Simulation summary

Hf4ZnGaN2 (space group P-6m2), neutral zinc-site vacancy, 32-atom cell
functional: DFT-PBEsol
DOS near E_F (about ±0.4 eV): 0.402 states/eV per atom

InAl2NP2 (space group I-4m2), (100) face, 3.7 Å film
functional: HISS
calculated band gap: 1.99 eV